DFT results

| formula | space group | system | theory | remark | result |
|---|---|---|---|---|---|
| the aqueous cleavage of the Si-O bond of Si(OH)3-OH by F⁻ | - | 1 further explicit water, etchant at 1 mol/L, associative path | LC-ωPBE-D3(BJ)/SMD//B3LYP-D4 | this method missed its lab check; the change with temperature is unreliable; with so few waters the barrier may be far off | log10 of the pseudo-first-order Eyring rate constant per bond in s⁻¹ at 80 °C and 1 mol/L etchant 3.2 |
| Au | Fm-3m | C at a vacancy trap site, 5 Au in the C coordination shell, counting the energy to form the vacancy, C chemical potential set by diamond | DFT-r2SCAN | not checked against measurements | solution energy E_sol excluding zero-point energy 4.54 eV |
| the aqueous cleavage of the Si-N bond of Si(NH2)2(OH)-NHSiH3 (a cluster model of silicon nitride) by HF with acetic acid | - | 3 further explicit waters, etchant at 1 mol/L, its parts already together, associative path | r2SCAN-D4/SMD//B3LYP-D4 | this method missed its lab check | ΔG_TS1 relative to the sum of the isolated reactants (Si–F bond making, T = 25 °C) -5.3 kJ mol⁻¹; Gibbs energy change from the separated reactants to the first intermediate (adduct) at 25 °C -61.3 kJ mol⁻¹; Gibbs energy ΔG of transition state 3 (silicon–oxygen bond formation) at 25 °C with respect to the reactants at infinite separation -49.0 kJ mol⁻¹ |
| silver (111) surface, bare before adsorption, with 10.4 × 10¹⁴ H atoms/cm² adsorbed | - | cell area 0.86 nm² | r2SCAN+rVV10 | this method missed its lab check on level shifts | electronic work function 4.89 eV; work function change upon surface modification 0.38 eV |
| bare iridium (111) substrate | - | band of the up-and-down vibration of H bonded to three Ir (mixed with the in-plane vibration of H bonded to three Ir; 2 modes per cell) at the reacting site after the step SiH3* → SiH2* + H* (earlier: SiH4 dissociates at its bond to H), simulation cell of 1.0 nm² | DFT-PBEsol | not checked against measurements; one H had left the Si atom beforehand, which the equation doesn't show; the product may have lower forms | IR intensity per cell with the field normal to the surface 1.1 km/mol |
| amorphous indium-zinc oxide (1:3 In:Zn) | - | O atom (bonded to 2 In and 2 Zn; to 3 In and 1 Zn without the defect; 3.28 Å from the defect) at an O vacancy (charge 0; the missing O was bonded to 1 In and 3 Zn; nearest metals Zn at 1.6 Å, Zn at 1.8 Å, Zn at 1.8 Å, In at 2.6 Å and Zn at 3.1 Å) | DFT-r2SCAN | not checked against measurements; a learned potential made the glass; with the core hole its sign may differ | initial-state chemical shift of the O 1s binding energy from its mean in the defect-free film 0.08 eV; defect-induced initial-state shift in the O 1s binding energy of the same atom 0.03 eV |
| ScAl | Pm-3m | dissolved Be, rich limits set by the pure elements or spontaneous vacancies, ignoring other compounds | optB86b-vdW on r2SCAN geometries | the same calculation in r2SCAN missed its lab check; this route is in doubt | Sc-rich equilibrium activation enthalpy of diffusion via V_Al, with its most stable site as the zero of energy 3.03 eV; Al-rich equilibrium activation enthalpy of diffusion via V_Al, with its most stable site as the zero of energy 4.05 eV |
| rhombohedral LaAlO3 | R-3c | Hf on Al's site next to N on O's site, in its lowest form at each charge | DFT-HSE06 | rough, as the host's stress is far from linear; not checked against measurements | ΔEf (q = +2, EF = E_VBM) at a hydrostatic volume change ΔV/V0 = -1.5% 364 meV; ΔEf (q = +2, EF = E_VBM) at a hydrostatic volume change ΔV/V0 = +1.5% -357 meV; strain-induced shift in formation energy under +2% in-plane biaxial strain on (001), q = +2, EF = E_VBM -712 meV; strain-induced shift in formation energy for the lowest-energy defect orientation, uniaxial stress along [100], -1% strain, q = +2, EF = E_VBM 226 meV; strain-induced shift in formation energy for the lowest-energy defect orientation, uniaxial stress along [100], +1% strain, q = +2, EF = E_VBM -74 meV |
| low-density amorphous InGaZnO4 (5.24 g/cm³) | - | O atom (of those within 4 Å) whose 1s level changes most at an O vacancy (charge 0) | LAK on r2SCAN geometries | such values missed their lab check; a learned potential made the glass; some sites aren't minima in HSE06; some sites include a lasting rearrangement of the glass | size of the quadrupole coupling C_Q of ¹⁷O, mean over the 8 sites where it's bonded to 1 In, 1 Ga and 1 Zn 4.21 MHz |
| N on O's site in amorphous Ga-Zn oxide (Ga:Zn = 1:1) | - | - | DFT-HSE06 | a learned potential made the glass; not checked against measurements, and a related check on crystals missed; a single hole may be bound too weakly | standard deviation of the effective correlation energy (U) among sites 0.37 eV |
| dissociation of adsorbed H2 into 2 adsorbed H on Al/Ni-terminated NiAl(110) precovered with H at 14.9 atoms/nm² | - | A = 0.94 nm² | rev-vdW-DF2 | this method missed its lab check on clean surfaces' barriers; the layer rearranges into a higher form than its reference, and a lower one may exist; DFT didn't follow the whole path | reverse reaction barrier with respect to separately adsorbed products 0.55 eV |
| amorphous oxide with a metal composition of In:Ga:Zn = 1:4:1 | - | Ga atom (neighbours O at 1.86, 1.86, 1.96, 1.97 and 1.99 Å; nearest metal Zn at 2.87 Å; 3.83 Å from the defect) at an O vacancy (charge +2; the missing O was bonded to 2 Ga and 1 Zn; nearest metals Ga at 2.2 Å, Zn at 2.5 Å, Ga at 2.9 Å, Ga at 3.0 Å and Ga at 3.2 Å) | LAK on r2SCAN geometries | such values missed their lab check; a learned potential made the glass; includes a lasting rearrangement of the glass | NQCC C_Q for Ga-71 -14.4 MHz; quadrupolar asymmetry parameter ηQ 0.67 |
| Ru(acac)2(CO)2 adsorbed on Al-terminated RuAl(100) precovered with 14.9 Al per nm² | - | 1.61 nm² cell, acac: acetylacetonate | optB88-vdW//rev-vdW-DF2 | the same calculation in rev-vdW-DF2 missed its lab check on clean surfaces; the program warned about an electronic state; an adsorbed state may be short-lived; the layer is metastable | surface binding energy of the adsorbate, Eb (negative if bound) -1.79 eV |
| hydroxylated bixbyite Y2O3(111), with 3.1 bridging OH per nm² | - | C atom (in C2H3O2; bonded to 2 O and C) of reacted acetic acid (split into C2H3O2 (on Y) and H (on O)), coverage 0.52 per nm² | r2SCAN ΔSCF on r2SCAN+rVV10 geometries | its lab check passed, but had no case like this; other products may be lower; less sure, as electrons probably drifted into a level that the hole pulls down | C 1s BE (vs. E_vac of the adsorbate-free surface, one-point calibration to experiment) 292.72 eV |
| the reaction Rh(EtCp)(chd)* + H* → Rh(chd)* + EtCpH* on Rh(211) precovered with 11.2 H per nm² | - | 1.78 nm² cell, EtCpH: 1-ethylcyclopentadiene, chd: 1,3-cyclohexadiene | rev-vdW-DF2 | this method missed its lab check on clean surfaces' barriers; the clean surface's value is doubtful; an earlier saddle may be higher; it binds differently on the clean surface; the clean surface's cell may differ in width | coverage-induced shift of the transition-state energy from its clean-surface value, both relative to the gas phase -1.24 eV |
| ZrN | Fm-3m | palladium at the zirconium position | RPBE on r2SCAN geometries | not checked against measurements | dissolution energy of Pd with elemental bulk Pd and Zr as reference states 4.16 eV |